| Formula | Case | measured | Functional | Calculated smallest direct gap [eV] |
|---|---|---|---|---|
| zinc-blende AlSb | +1% equibiaxial strain in (111) | unstrained AlSb (zincblende, F-43m): smallest direct gap 2.3 eV (295 K, critical point E0, electroreflectance) | HSEsol | 1.913 |